DFT results

Task: estimate the DFT-r2SCAN result for YBO3 [#40].
Answer: heat of formation -3.29 eV atom⁻¹

Task: estimate the DFT-r2SCAN result for Ca3Ga2As4 [#15].
Answer: heat of formation -1.03 eV atom⁻¹